At the hybrid DFT (HSE06) level, monoclinic Cu₃Sc₂InO₆ (C2/m, No. 12) (remark: doubtful: it includes the strain energy of another functional's geometry) shows an energy of mixing from CuInO2 and CuScO2 in the R-3m structure of 17.73 meV/atom.